r2SCAN run on Ni2HfGe (P63/mmc) finished: states at the Fermi level = 0.73 per eV per atom
r2SCAN run on Ba2Sr5Ca4 (C2/m) finished: mean Bader basin volume (Ba) = 48.9 Å³, mean Bader basin volume (Sr) = 39.6 Å³, mean Bader basin volume (Ca) = 70.5 Å³